DFT results

Compound; Case; Method; ZPE correction to the pre-reaction adsorption energy [eV]
clean Si(001)-(2×1) surface; reaction Si3H8(g) → SiH(SiH3)2* + H* (dissociative adsorption) at facing atoms of two dimer rows (bare Si and bare Si), cell area 2.36 nm²; r²SCAN+rVV10; 0.00